DFT results

| Formula | Space group | System | Theory | r²SCAN+U Boltzmann transport lattice thermal conductivity κ$_{lat}$ along [001] at 300 K [W m⁻¹ K⁻¹] | Increase in lattice thermal conductivity on full isotopic purification at 300 K (dispersion-corrected r2SCAN+U) [%] |
|---|---|---|---|---|---|
| TiGe2O6 | P42/mnm | temperature: 300 | r²SCAN+U+rVV10 | 24.85 | 3.14 |